Simulation summary

According to G0W0@ωB97X-D3(BJ)//ωB97X-D3(BJ), gaseous Co(CO)(NO)(PMe3) (name: carbonyl(nitrosyl)(trimethylphosphine)cobalt) (remark: not checked against measurements; spin-contaminated) has a binding energy of occupied level 25 counted down from the HOMO, degenerate levels counted once of 15.5 eV, a binding energy of occupied level 26 counted down from the HOMO, degenerate levels counted once of 15.5 eV, a binding energy of occupied level 27 counted down from the HOMO, degenerate levels counted once of 15.8 eV, a binding energy of occupied level 28 counted down from the HOMO, degenerate levels counted once of 15.8 eV, a binding energy of occupied level 29 counted down from the HOMO, degenerate levels counted once of 16.1 eV and a binding energy of occupied level 30 counted down from the HOMO, degenerate levels counted once of 18.4 eV.
According to G0W0@ωB97X-D3(BJ)//ωB97X-D3(BJ), gaseous TaCl4(NiPr2) (name: tetrachloro(diisopropylamido)tantalum) (remark: not checked against measurements) has a binding energy of occupied level 25 counted down from the HOMO, degenerate levels counted once of 23.0 eV, a binding energy of occupied level 26 counted down from the HOMO, degenerate levels counted once of 23.9 eV, a binding energy of occupied level 27 counted down from the HOMO, degenerate levels counted once of 23.9 eV, a binding energy of occupied level 28 counted down from the HOMO, degenerate levels counted once of 24.4 eV, a binding energy of occupied level 29 counted down from the HOMO, degenerate levels counted once of 24.9 eV and a binding energy of occupied level 30 counted down from the HOMO, degenerate levels counted once of 25.8 eV.
At the G0W0@ωB97X-D3(BJ)//ωB97X-D3(BJ) level, gaseous Mo(dmae)2 (name: bis(2-dimethylaminoethoxo)molybdenum) (remark: not checked against measurements; a ground state's spin is unsure) shows a binding energy of occupied level 25 counted down from the HOMO, degenerate levels counted once of 19.0 eV, a binding energy of occupied level 26 counted down from the HOMO, degenerate levels counted once of 20.8 eV, a binding energy of occupied level 27 counted down from the HOMO, degenerate levels counted once of 20.8 eV, a binding energy of occupied level 28 counted down from the HOMO, degenerate levels counted once of 23.3 eV, a binding energy of occupied level 29 counted down from the HOMO, degenerate levels counted once of 23.4 eV and a binding energy of occupied level 30 counted down from the HOMO, degenerate levels counted once of 28.2 eV.
At the G0W0@ωB97X-D3(BJ)//ωB97X-D3(BJ) level, gaseous Mo(EtCp)2 (name: bis(ethylcyclopentadienyl)molybdenum) (remark: not checked against measurements) shows a binding energy of occupied level 25 counted down from the HOMO, degenerate levels counted once of 22.1 eV, a binding energy of occupied level 26 counted down from the HOMO, degenerate levels counted once of 24.5 eV and a binding energy of occupied level 27 counted down from the HOMO, degenerate levels counted once of 26.6 eV.
At the G0W0@ωB97X-D3(BJ)//ωB97X-D3(BJ) level, gaseous MnCp(CO)(PH3) (name: carbonyl(cyclopentadienyl)(phosphine)manganese) (remark: not checked against measurements; a ground state's spin is unsure) shows a binding energy of occupied level 25 counted down from the HOMO, degenerate levels counted once of 22.4 eV, a binding energy of occupied level 26 counted down from the HOMO, degenerate levels counted once of 26.8 eV and a binding energy of occupied level 27 counted down from the HOMO, degenerate levels counted once of 33.0 eV.
According to G0W0@ωB97X-D3(BJ)//ωB97X-D3(BJ), gaseous IrCp(vtms)(CO) (name: carbonyl(cyclopentadienyl)(vinyltrimethylsilane)iridium) (remark: not checked against measurements) has a binding energy of occupied level 25 counted down from the HOMO, degenerate levels counted once of 18.8 eV, a binding energy of occupied level 26 counted down from the HOMO, degenerate levels counted once of 21.9 eV, a binding energy of occupied level 27 counted down from the HOMO, degenerate levels counted once of 22.6 eV, a binding energy of occupied level 28 counted down from the HOMO, degenerate levels counted once of 23.0 eV, a binding energy of occupied level 29 counted down from the HOMO, degenerate levels counted once of 23.5 eV and a binding energy of occupied level 30 counted down from the HOMO, degenerate levels counted once of 27.5 eV.
According to G0W0@ωB97X-D3(BJ)//ωB97X-D3(BJ), gaseous ZrCl3(acac) (name: (acetylacetonato)trichlorozirconium) (remark: not checked against measurements) has a binding energy of occupied level 25 counted down from the HOMO, degenerate levels counted once of 23.7 eV, a binding energy of occupied level 26 counted down from the HOMO, degenerate levels counted once of 24.0 eV, a binding energy of occupied level 27 counted down from the HOMO, degenerate levels counted once of 24.8 eV, a binding energy of occupied level 28 counted down from the HOMO, degenerate levels counted once of 25.7 eV, a binding energy of occupied level 29 counted down from the HOMO, degenerate levels counted once of 32.5 eV and a binding energy of occupied level 30 counted down from the HOMO, degenerate levels counted once of 38.3 eV.
At the G0W0@ωB97X-D3(BJ)//ωB97X-D3(BJ) level, gaseous Mn(iPr-amd) (name: (N,N'-diisopropylacetamidinato)manganese) (remark: not checked against measurements) shows a binding energy of occupied level 25 counted down from the HOMO, degenerate levels counted once of 14.7 eV, a binding energy of occupied level 26 counted down from the HOMO, degenerate levels counted once of 15.2 eV, a binding energy of occupied level 27 counted down from the HOMO, degenerate levels counted once of 16.1 eV, a binding energy of occupied level 28 counted down from the HOMO, degenerate levels counted once of 16.7 eV, a binding energy of occupied level 29 counted down from the HOMO, degenerate levels counted once of 17.3 eV and a binding energy of occupied level 30 counted down from the HOMO, degenerate levels counted once of 18.7 eV.